First-principles data

- CuNiW in Cmmm, #65: GGA-PBEsol N(E) within ~0.2 eV of E_F 0.869 states/eV per atom
- Bi2O2Te in I4/mmm, #139, under uniaxial strain of -0.5% in the [110] direction: GGA-PBEsol N(E) within ~0.2 eV of E_F 0.059 states/eV per atom, E_strain 0.252 meV atom⁻¹, uniaxial stress (tension positive) -0.699 GPa